DFT results

Task: estimate the DFT (r2SCAN) result for an O atom (bonded to 2 Ga and 1 Zn; 3.20 Å from the defect) at interstitial H (charge -1; as a hydroxyl; nearest metals Ga at 2.3 Å, Zn at 2.3 Å, In at 2.6 Å, Ga at 2.8 Å and Ga at 3.0 Å) in amorphous oxide with a metal composition of In:Ga:Zn = 1:2:1 (remark: not checked against measurements; a learned potential made the glass; it may ionize in a larger cell; metals trap two of the electrons, and in HSE06 such forms are almost never as stable as charge +1; without the cell's charged background, about 0.2 eV higher per unit of positive charge; with the core hole its sign may differ).
Answer: initial-state O 1s binding-energy shift (relative to its element's mean in the defect-free film) 0.24 eV and initial-state O 1s binding-energy shift (relative to the same atom without the defect) 0.10 eV

Q: What does rev-vdW-DF2 give for PF3 adsorbed on the Rh(111) surface precovered with 5.1 × 10^14 P atoms/cm² (cell cross-section 1.57 nm^2) (remark: the surface itself rearranges)?
A: The net Bader charge on the adsorbate is 0.05 e, the work function change on adsorption is 0.05 eV and the highest harmonic wavenumber of the adsorbate is 815 cm-1.

Task: estimate the ωB97X-D3(BJ) result for gaseous Si(iBu)F3⁻ (doublet, anion of: trifluoro(isobutyl)silane) (remark: the ion is at best metastable).
Answer: zero-point energy 3.530 eV

Task: estimate the r2SCAN-D4//ωB97X-D3(BJ) result for gaseous RuHF (name: fluorohydridoruthenium) (remark: not checked against measurements).
Answer: anion vertical detachment energy 1.92 eV

Q: What does ωB97M-V//ωB97X-D3(BJ) give for the appearance of Br⁺ from gas-phase BrF under electron impact (co-products: F + 2 e⁻) (remark: not checked against measurements)?
A: The thermochemical threshold energy at 0 K is 14.20 eV.

Q: What does PBEsol ΔSCF on r2SCAN+rVV10 geometries give for a Cl atom (bonded to Cu of the surface) of the adsorbed product of the step HfCl4 → HfCl3* + Cl* on bare Cu2O (111) substrate (adsorbate coverage of 0.81 per nm²) (remark: not checked against measurements; another termination may be more stable; the surface is metastable, as it has a lower form; the product may have lower forms; less sure, as electrons probably drifted into a level that the hole pulls down)?
A: The core-level Cl 2p3/2 binding-energy shift (relative to Cl bonded to Hf in gaseous HfCl4) is -3.57 eV.

Task: estimate the HSE06 on r2SCAN+rVV10 geometries result for Dy-doped tetragonal (P42/nmc) ZrO2 with Dy on 18.8% of cation sites and compensating vacancies on 4.69% of O sites (cell and ions relaxed to zero stress, single Zr26Dy6O61 SQS cell) (remark: the same calculation in r2SCAN+rVV10 missed its lab check; the polar phase is strongly distorted; a more distorted form of the stress-free polar phase is lower; nearer to cubic than to tetragonal).
Answer: energy relative to the polar Pca21 phase -64.7 meV per formula unit

Task: estimate the HSE06 on r2SCAN geometries result for a Ga atom (bonded to 4 O and 1 H; to 4 O without the defect; 2.06 Å from the defect) at interstitial H (charge -1; as H on metal; nearest metals In at 1.9 Å, Ga at 2.0 Å, Ga at 2.1 Å, Ga at 2.8 Å and Zn at 3.4 Å) in amorphous oxide with a metal composition of In:Ga:Zn = 4:2:3 (remark: such values missed their lab check; a learned potential made the glass; usually not the lowest form at this charge).
Answer: quadrupole coupling C_Q of ⁷¹Ga 20.2 MHz

Q: What does DFT (r2SCAN) give for a Ga atom (bonded to 4 O; 4.00 Å from the defect) at an O vacancy holding one H (charge +1; as H on metal; the missing O was bonded to 1 Ga and 2 Zn; nearest metals Ga at 1.9 Å, Zn at 2.0 Å, Zn at 2.6 Å, Zn at 2.8 Å and Zn at 2.9 Å) in amorphous Ga-Zn oxide (Ga:Zn = 1:5) (remark: such values missed their lab check; a learned potential made the glass; includes a lasting rearrangement of the glass)?
A: The quadrupole coupling C_Q of ⁷¹Ga is -19.2 MHz and the field-gradient asymmetry η is 0.07.

Task: estimate the RPBE ΔSCF on r2SCAN+rVV10 geometries result for a surface Ru atom (bonded to 6 Al and 4 Ru, and to Cl of the adsorbate; 0.2 Å above the adsorbate-free surface's top heavy atom; one of 4 alike) beside intact adsorbed TaCl5 on bare RuAl(110) (coverage 1.00 per nm²) (remark: its lab check passed, but had no case like this; its calibration, in a metal, may not carry over; at best metastable, as a reacted form is lower).
Answer: core-level Ru 3d5/2 binding energy (from the Fermi level, calibrated to one measured line) 278.96 eV

Q: What does hybrid DFT (HSE06) give for In_S defect in a free-standing 2H-WS2 monolayer (remark: such sites, shapes and spins missed their lab check)?
A: The net spin moment (charge +1) is 0.0 μB, the distance from the In atom to its nearest neighbour, W (charge +1) is 3.62 Å, the Bader charge of the In atom (charge +1) is 0.69 e, the net spin moment (charge 0) is 1 μB, the distance from the In atom to its nearest neighbour, W (charge 0) is 3.42 Å and the Bader charge of the In atom (charge 0) is 0.58 e.

Task: estimate the r2SCAN + Boltzmann transport with a constant mean free path result for filled beta-Mn-type Re2Mo3C (r2SCAN-optimized geometry) (remark: this method missed its lab check; the bands' parts of the mean Hall coefficient nearly cancel, so unequal scattering could change even its sign).
Answer: ordinary weak-field Hall coefficient at 295 K (negative if electron-like) -0.666 ×10⁻¹⁰ m³/C

Q: What does DFT (r2SCAN) give for hexagonal gallium nitride (P63mc) (wurtzite phase, (0001) biaxial tension, equal in-plane strains, zero stress normal to the plane)?
A: The strain energy (at 12% biaxial strain) is 338.6 meV/atom, the strain energy (at 14% biaxial strain) is 435.1 meV/atom, the strain energy (at 15% biaxial strain) is 484.2 meV/atom, the strain energy (at 15.2% biaxial strain) is 496.3 meV/atom and the strain energy (at 16% biaxial strain) is 476.6 meV/atom.

Task: estimate the r2SCAN-D4//ωB97X-D3(BJ) result for the gas-phase dissociative electron attachment e⁻ + Si(iPr)3 → Si(iPr)2 + iPr⁻ (remark: not checked against measurements).
Answer: thermochemical threshold energy at 0 K 2.78 eV

Q: What does PBEsol ΔSCF on r2SCAN+rVV10 geometries give for a surface O atom (bonded to Ga and In, and to Si of the adsorbate; 0.1 Å below the adsorbate-free surface's top heavy atom) beside intact adsorbed Si2Cl6 on bare, unpassivated amorphous InGaZnO4 (adsorbate coverage of 0.86 per nm²) (remark: its lab check passed, but had no case like this; one small patch, and a learned potential made the glass; at best metastable, as a reacted form is lower)?
A: The core-level O 1s binding energy (from the vacuum level of the adsorbate-free surface, calibrated to one measured line) is 537.69 eV and the core-level O 1s binding-energy shift (relative to the substrate's own line) is 1.60 eV.

Q: What does HSE06 ΔSCF give for an O atom (bonded to 2 Si at 1.69 to 1.70 Å and 1 Hf at 2.33 Å; 0.6 Å into the amorphous SiO2 from the interface) in a stack of monoclinic HfO2(001) on amorphous SiO2 (remark: atoms' shifts narrowly missed their lab check; one small model of the interface; includes this model's interface dipole)?
A: The core-level O 1s binding-energy shift (relative to the mean line inside the monoclinic HfO2) is 2.11 eV.

Q: What does DFT (r2SCAN) give for a Zn atom (bonded to 3 O and 1 H; to 4 O without the defect; 1.80 Å from the defect) at an O vacancy holding one H (charge +1; as H on metal; the missing O was bonded to 1 Ga and 2 Zn; nearest metals Ga at 1.8 Å, Zn at 2.0 Å, Zn at 2.3 Å, Zn at 2.9 Å and Zn at 3.2 Å) in amorphous oxide with a metal composition of In:Ga:Zn = 5:1:3 (remark: not checked against measurements; a learned potential made the glass; without the cell's charged background, about 0.2 eV higher per unit of positive charge; with the core hole its sign may differ)?
A: The initial-state Zn 1s binding-energy shift (relative to its element's mean in the defect-free film) is 0.53 eV and the initial-state Zn 1s binding-energy shift (relative to the same atom without the defect) is 0.84 eV.

Task: estimate the CCSD(T)//ωB97X-D3(BJ) result for the electron-induced cleavage of a free Ru(CO)2(PH3) molecule into neutral Ru(CO)2, the PH3⁺ fragment ion and 2 outgoing electrons (remark: not checked against measurements).
Answer: thermochemical threshold energy at 0 K 11.24 eV

Task: estimate the r2SCAN+rVV10 result for a VN(001)/P4mm-BaTiO3(001)/VN(001) capacitor under short-circuit boundary conditions (17 cation planes thick, ending in TiO2, rock-salt VN strained to fit the film, abrupt single-domain model, at the interface that the polarization points toward) (remark: not checked against measurements).
Answer: distance from the film's outermost cations to the electrode's first plane 2.02 Å, buckling of the electrode's first plane 0.15 Å, Bader charge of the nearer half of the electrode 2.04 e/nm², mean Bader charge of the film's outermost O -1.27 e and greatest height of the film's O beyond its outermost cations -0.03 Å

Q: What does PBEsol on r2SCAN+rVV10 geometries give for a shorted capacitor of polar (Pca21) Hf0.5Zr0.5O2 (111) between Ru(0001) electrodes (6 cation planes thick, ordered alloy, hcp Ru strained to fit the film, abrupt single-domain model, polarization counted from cubic fluorite, with 1/2 O added for each outermost cation at its top interface) (remark: not checked against measurements)?
A: The difference between the polarities in the two interfaces' mean electron barrier (polarized up minus down) is -0.02 eV and the energy difference between the polarities (polarized up minus down) is -0.51 J/m².

Q: What does r2SCAN+rVV10 give for pyrrole adsorbed on W(110), with half a layer of O in threefold hollows (2×1) (not dissociated, surface concentration 0.88E14 cm-2)?
A: The net Bader charge on the adsorbate is 0.18 e and the work function change on adsorption is -0.84 eV.

Task: estimate the rev-vdW-DF2//r2SCAN+rVV10 result for the reaction Ru(EtCp)2 → C14H17Ru* + H* (by C-H scission; Ru(EtCp)2 = bis(ethylcyclopentadienyl)ruthenium) at a full inhibitor layer of 1,2-ethanedithiol (bound by ethanedithiol → C2H5S2* + ½ H2; 3.2 per nm²) on bare Ru(0001) (1.57 nm² cell) (remark: not checked against measurements; other bonds change too; the inhibitors move aside, over an unknown barrier).
Answer: reaction energy (from the separated reactants to the adsorbed products) 0.24 eV

Task: estimate the ωB97X-D3(BJ) result for the addition channel of the gas-phase WOCl4 + SiH4 reaction leading to W(SiH3)(OH)Cl4.
Answer: Hirshfeld charge on the W in the first reactant 0.69 e, H-Si distance (reacting bond in the second reactant) 1.48 Å and H-Si Mayer bond order (reacting bond in the second reactant) 0.96

Q: What does ωB97X-D3(BJ) give for gaseous SiMe3(Me-amd) (name: (N,N'-dimethylacetamidinato)trimethylsilane)?
A: The shortest Si-C distance (center to ligand) is 1.868 Å, the longest Si-C distance (center to ligand) is 1.881 Å, the shortest Si-N distance (center to ligand) is 1.778 Å, the longest Si-N distance (center to ligand) is 2.780 Å, the smallest C-Si-C angle is 107 degrees and the largest C-Si-C angle is 112 degrees.